| formula | symmetry | theory | remark | Pugh's ratio B/G | longitudinal sound velocity v$_L$ [km/s] | shear sound velocity [km/s] | Debye velocity [km/s] | Debye temp. [K] | minimum lattice thermal conductivity κ$_{min}$ [W m-1 K-1] |
|---|---|---|---|---|---|---|---|---|---|
| ordered Hf$_{0.5}$Ti$_{0.5}$Cr$_2$ | #216 | r²SCAN | metallic, and in good metals electrons carry most of the heat | 2.80 | 5.94 | 2.92 | 3.28 | 406 | 1.1 |
| Sc$_4$GaC$_2$As | #187 | r²SCAN | metallic, and in good metals electrons carry most of the heat | 1.55 | 6.68 | 3.93 | 4.36 | 507 | 1.2 |
| YBi(BO$_3$)$_2$ | #148 | r²SCAN | - | 2.64 | 6.14 | 3.08 | 3.46 | 444 | 1.3 |
| Tm$_2$OsB$_6$ | #55 | r²SCAN | metallic, and in good metals electrons carry most of the heat | 1.08 | 6.94 | 4.47 | 4.91 | 670 | 1.9 |